Lead on the silver site in ScAg4 in I4/m, No. 87 (4.17% Pb) was studied in r2SCAN meta-GGA, where its density of states within about 0.4 eV of the Fermi energy equals 0.299 states/eV per atom.

MoMnCo2 in P4/mmm, No. 123 was studied in vdW-DF2, where its density of states within about 0.4 eV of the Fermi energy equals 0.887 states/eV per atom, its spin polarization ratio near the Fermi energy equals -2.70 % and its largest on-site spin moment equals 1.182 Bohr magnetons.

Within r²SCAN+rVV10+SOC, zinc on the germanium site in Ni2ZrGe2 in I4/mmm, No. 139 (1 in 10) is found to have a density of states within about 0.4 eV of the Fermi energy of 0.674 states/eV per atom.

Within TM, Au substituting for In in MgAgCuIn in F-43m (1 in 8) is found to have a density of states within about 0.4 eV of the Fermi energy of 0.230 states/eV per atom.

Within r²SCAN-L, hafnium on the yttrium site (5-fold site) in Y5Co2Si in Fmmm, No. 69 (1 in 20) is found to have a density of states within about 0.4 eV of the Fermi energy of 0.962 states/eV per atom.

Neutral carbon in an interstitial position in YNiP in P63/mmc, No. 194 (36-atom cell) was studied in DFT (PBEsol), where its density of states within about 0.4 eV of the Fermi energy equals 0.471 states/eV per atom.

Within DFT (PBEsol), a neutral O vacancy (3-fold site) in RbAmCO5 in P63/mmc (48-atom cell) (remark: doubtful) is found to have a density of states within about 0.4 eV of the Fermi energy of 0.441 states/eV per atom and a spin polarization ratio near the Fermi energy of 100 %.

Within r2SCAN meta-GGA, rhodium on the silicon site in D03 Mn3Si (6.25% Rh) (remark: doubtful: the cells may be in different spin or electronic states, so their differences needn't come from the stated change) is found to have a density of states within about 0.4 eV of the Fermi energy of 0.591 states/eV per atom, a spin polarization ratio near the Fermi energy of 72.72 %, a total magnetic moment per cell of 10.98 Bohr magnetons and a largest on-site spin moment of 3.360 Bohr magnetons.

Within r²SCAN+rVV10, the neutral chromium vacancy in CrCuAl2 in P4/mmm, No. 123 (32-atom cell) is found to have a density of states within about 0.4 eV of the Fermi energy of 0.408 states/eV per atom, a spin polarization ratio near the Fermi energy of 5.62 %, a total magnetic moment per cell of 16.22 Bohr magnetons and a largest on-site spin moment of 2.929 Bohr magnetons.

Within MS2, the neutral aluminum self-interstitial in Pd5Al3 in P63/mcm, No. 193 (32-atom cell) (remark: doubtful: the average over energy may be far from the value at the Fermi level itself, and can even change the other way) is found to have a density of states within about 0.4 eV of the Fermi energy of 0.291 states/eV per atom.

Indium on the palladium site in SrPdZnGe2 in I-4m2, No. 119 (1 in 5) was studied in rVV10, where its density of states within about 0.4 eV of the Fermi energy equals 0.305 states/eV per atom.

The neutral tellurium vacancy (site 1 of 2) in Sc6Si2Te3Se in P-1, No. 2 (36-atom cell) was studied in HSE06 hybrid DFT, where its density of states within about 0.4 eV of the Fermi energy equals 0.321 states/eV per atom.

Within r²SCAN+SOC, YPt3P in Pm, No. 6 is found to have a density of states within about 0.4 eV of the Fermi energy of 0.454 states/eV per atom.

Mercury on the zinc site (next to 12 Zn) in TaZn7 in Fm-3m, No. 225 (1 in 28) was studied in DFT-LDA, where its density of states within about 0.4 eV of the Fermi energy equals 0.357 states/eV per atom.

Within vdW-DF2, the neutral platinum vacancy in ScPtPd6 in P4/mmm, No. 123 (32-atom cell) is found to have a density of states within about 0.4 eV of the Fermi energy of 1.096 states/eV per atom.

Mn substituting for Cu in Mg4La2PtCu in Amm2 (1 in 4) was studied in DFT (PBEsol), where its density of states within about 0.4 eV of the Fermi energy equals 0.626 states/eV per atom.